Calculated properties

We ran r2SCAN meta-GGA on an a-Al<sub>0.6</sub>Hf<sub>0.4</sub>O<sub>1.7</sub>/SiGe gate stack (remark: a learned potential made the glass; this method failed its lab check) and found that its insulator mass density ρ is 5.740 g/cm³ and its insulator ε<sub>∞</sub> is 3.253.

When an a-Ga<sub>2</sub>O<sub>3</sub>/4H-SiC gate stack is calculated with r2SCAN meta-GGA (remark: a learned potential made the glass), the insulator mass density ρ is 4.987 g/cm³ and the insulator ε<sub>∞</sub> is 3.396.

When an a-BeO<sub>0.61</sub>N<sub>0.26</sub>/InGaSb<sub>2</sub> gate stack is calculated with r2SCAN meta-GGA (remark: a learned potential made the glass; this method failed its lab check), the insulator mass density ρ is 2.335 g/cm³ and the insulator ε<sub>∞</sub> is 3.076.

When an a-Zr<sub>0.9</sub>Zn<sub>0.1</sub>O<sub>1.38</sub>N<sub>0.35</sub>/Si gate stack is calculated with r2SCAN meta-GGA (remark: a learned potential made the glass; this method failed its lab check), the insulator mass density ρ is 5.403 g/cm³ and the insulator ε<sub>∞</sub> is 5.216.